Simulation summary

Formula & Space group & Case & Functional & Average Au 4f7/2 binding energy (core-hole method) [eV] & Largest Au 4f7/2 core-level shift between any two sites [eV] \\
\hline
NdAuAs2 & I-4m2 & element: Au & r²SCAN, with a core hole & 85.25 & 0.00 \\
Au$_{3}$Cs & I4$_{1}$22, tetragonal & element: Au & r²SCAN, with a core hole & 83.97 & 0.01 \\